Calculated properties

Within r2SCAN, Ta3Al (space group Pm-3n) (no spin) is found to have a ΔHf of -0.2 eV per atom. Experiment gives Ta3Al (phase not stated) a formation enthalpy of -37.2 kJ/mol (298 K, Knudsen effusion mass spectrometry). Pt7Rh16Ge (space group #8) was studied in r2SCAN, where its ΔHf equals -0.1 eV per atom. VBaO3 (space group #164) was studied in r2SCAN, where its ΔHf equals -3.0 eV per atom. Within r2SCAN, ZnCa2Ba (space group #99) is found to have a ΔHf of -0.1 eV per atom. Within r2SCAN, CoNi9Li6O20 (space group #12) is found to have a ΔHf of -1.4 eV per atom. Within r2SCAN+rVV10, BiGa2Te3 (space group Immm) is found to have a ΔHf of -0.2 eV per atom. Within HSE06, AlGa2N3 (space group #36) is found to have a ΔHf of -0.9 eV per atom. PbCa2O4 (space group #55) was studied in r2SCAN+rVV10, where its ΔHf equals -2.4 eV per atom. Mg2CaSb2 (space group #164) was studied in r2SCAN+rVV10, where its ΔHf equals -0.9 eV per atom. Within r2SCAN+rVV10, AlScN2 (space group #186) is found to have a ΔHf of -1.8 eV per atom. PtCa2O4 (space group #55) was studied in r2SCAN, where its ΔHf equals -2.2 eV per atom. Within r2SCAN+rVV10, Hg7RuAs16 (space group #1) is found to have a ΔHf of 0.1 eV per atom. Within r2SCAN, Er2Ni5B4 (space group C2/m) is found to have a ΔHf of -0.6 eV per atom. Within HSE06, Au2HgGeSeS3 (space group #8) is found to have a ΔHf of -0.2 eV per atom. alpha-PbSnF4 (space group P4/nmm) was studied in rev-vdW-DF2, where its ΔHf equals -2.4 eV per atom. Within r2SCAN, SrCaZn (space group P4/nmm) is found to have a ΔHf of -0.1 eV per atom. Pd6UY (space group #123) was studied in r2SCAN, where its ΔHf equals -0.8 eV per atom. Within r2SCAN, ReTi12Zr3Ba16O48 (space group #160) is found to have a ΔHf of -3.4 eV per atom. Within r2SCAN, palladseite (Pd17Se15) (spin polarization neglected) is found to have a ΔHf of -0.4 eV per atom. Ti5In2N3 (space group #166) was studied in PBEsol, where its ΔHf equals -1.4 eV per atom. GeSi15F64 (space group P-43m) was studied in rev-vdW-DF2, where its ΔHf equals -3.1 eV per atom. Ge3TeSe2 (space group #164) was studied in r2SCAN+rVV10, where its ΔHf equals -0.2 eV per atom. AgHoTeS (space group #156) was studied in r2SCAN+rVV10, where its ΔHf equals -1.3 eV per atom. MgLi2GeTe4 (space group #82) was studied in HSE06+D3, where its ΔHf equals -0.7 eV per atom.